{"formula": "F/Si(110) at a coverage of one F on every top-layer Si atom", "case": "etch step (*Si)(*SiF)2SiF + H2O(g) → (*Si)(*SiF)SiF(OH) + *SiHF (H2O breaking the Si-Si chain bond), 1.25 nm² cell", "xc": "RPBE//r2SCAN+rVV10", "remark": "not checked against measurements", "energy change on adsorption of the intact reactant (negative if bound) [eV]": 0.03, "product energy relative to the separated reactants [eV]": 0.66}